* Ta2Nb3Au (space group P4/mmm): r2SCAN width of the energy range where the principal components of Re ε differ in sign 0.00 eV, interband ε_2 averaged over 800–2500 nm 55
* Al8CaPd4 (space group I4/mmm): r2SCAN width of the energy range where the principal components of Re ε differ in sign 0.00 eV, interband ε_2 averaged over 800–2500 nm 39
* Co5Fe (space group P-3m1): r2SCAN width of the energy range where the principal components of Re ε differ in sign 0.00 eV, interband ε_2 averaged over 800–2500 nm 19
* WRu3 (space group I4/mmm): r2SCAN width of the energy range where the principal components of Re ε differ in sign 0.00 eV, interband ε_2 averaged over 800–2500 nm 79
* Sc6OsTe2 (space group P-62m): r2SCAN width of the energy range where the principal components of Re ε differ in sign 0.00 eV, interband ε_2 averaged over 800–2500 nm 32
* AsC2Ta3 (space group P6_3/mmc): r2SCAN width of the energy range where the principal components of Re ε differ in sign 0.00 eV, interband ε_2 averaged over 800–2500 nm 55
* NdPdSb2 (space group P4/nmm): r2SCAN width of the energy range where the principal components of Re ε differ in sign 0.00 eV, interband ε_2 averaged over 800–2500 nm 37
* Ba2GePt4Zn3 (space group P-4m2): r2SCAN width of the energy range where the principal components of Re ε differ in sign 0.00 eV, interband ε_2 averaged over 800–2500 nm 29